Calculated properties

revPBE+D3(BJ) gives a neutral Cu interstitial in Ga2NAs in R3m (28-atom cell) a DOS near E_F (about ±0.4 eV) of 0.162 states/eV per atom.
DFT (PBE) gives AlGa₃As₂N₂ in Fmm2 a DOS near E_F (about ±0.4 eV) of 0.116 states/eV per atom and a Ga₂AsN–Al₂AsN mixing energy (P-4m2 endmembers as reference) of -4.455 meV/atom.
revPBE gives Ni₃PtPd₂Au₂ in Fmm2 (remark: doubtful: the average over energy may be far from the value at the Fermi level itself, and can even change the other way) a DOS near E_F (about ±0.4 eV) of 1.364 states/eV per atom and a DOS spin polarization near E_F of -59.94 %.
r²SCAN+rVV10 gives Hf₄SeS₃Te₄ in P3m1 a DOS near E_F (about ±0.4 eV) of 0.161 states/eV per atom.
DFT (PBE) predicts that Hf₂Ti₂CN in Pm has a DOS near E_F (about ±0.4 eV) of 0.567 states/eV per atom, an arithmetic mean of the Voigt and Reuss shear moduli of 107.7 GPa, a Hill-averaged Young's modulus of 270.8 GPa and a Poisson's ratio ν_H in the Hill approximation of 0.258.
DFT (PBE) predicts that a substitutional B impurity at the Si site in SnSiGe₂ in R3m (1 in every 7 substituted) has a DOS near E_F (about ±0.4 eV) of 0.123 states/eV per atom.
DFT (r2SCAN) predicts that a neutral missing Sn atom (site 5 of 5) in Sn₅C₄Ge in Cm (30-atom supercell) has a DOS near E_F (about ±0.4 eV) of 0.253 states/eV per atom.
LAK predicts that a substitutional Co impurity at the Cr site in ThCr₄Al₈ in I4/mmm (25% Co doping) has a DOS near E_F (about ±0.4 eV) of 0.412 states/eV per atom, a DOS spin polarization near E_F of -9.21 %, a M_tot per cell of 6.584 Bohr magnetons and a maximum site-projected spin moment of 2.999 Bohr magnetons.